ωB97M-V/SMD//B3LYP-D4 with no outer waters predicts that [NbOF₃(OH)₂]2- in aqueous media (octahedral, singlet) has a lowest Wiberg bond order from Nb to F of 0.37, a highest Wiberg bond order from Nb to F of 0.52, a Wiberg bond order from Nb to oxo of 1.68 and a Wiberg bond order from Nb to hydroxide of 0.71.
ωB97M-V/SMD//B3LYP-D4 with no outer waters predicts that the uncharged aqueous species [NbF₄(OH)(H₂O)] (distorted octahedral, singlet) has a lowest Wiberg bond order from Nb to F of 0.70, a highest Wiberg bond order from Nb to F of 0.71, a Wiberg bond order from Nb to hydroxide of 1.20 and a Wiberg bond order from Nb to water of 0.28.